Computed values

corundum-type divanadium trioxide, element: V
functional: PBEsol+U+V (U and V by linear response)
Eg (PBEsol+U+V): 2.85 eV
expt.: V2O3 (phase not stated): band gap = 0.66 eV (low-temperature insulating phase)